Simulation summary

Crystal & Space group & Case & Functional & κ$_L$ [W/mK] & Isotopically pure lattice thermal conductivity [W/mK] & Lattice thermal conductivity at a grain size of 100 nm [W/mK] & Phonon thermal diffusivity D$_{ph}$ [mm²/s] & Isochoric heat capacity per unit volume [MJ/(m³ K)] & Heat-capacity-weighted relative anharmonic linewidth (% of phonon frequency) \\
\hline
monoclinic Ba$_4$SeS$_3$ & P2/m & at 300 K & r2SCAN+rVV10 & 3.9 & 3.9 & 2.5 & 3.2 & 1.21 & 2.4 \\